MnSc₂S₄ (No. 227) / r²SCAN / rms displacement along one axis at 0 K (Mn) 0.048 Å / rms displacement along one axis at 0 K (Sc) 0.048 Å / rms displacement along one axis at 0 K (S) 0.051 Å